When B32 Cs1 N8 O8 Ti28 (R-3m, #166) is calculated with r²SCAN+rVV10, the volume per atom is 10.1 Å^3/atom.